DFT (PBEsol) gives the Zn2TiGe (110) surface [No. 123] a work function of 4.06 eV. DFT (r2SCAN) gives the Ru2CoB2 (211) surface [No. 127] a work function of 4.82 eV. DFT (r2SCAN) predicts that the In5CaO8 (100) surface [No. 216] has a work function of 3.82 eV. DFT (r2SCAN) gives the Al2Ag2La (112) surface [No. 129] a work function of 3.70 eV.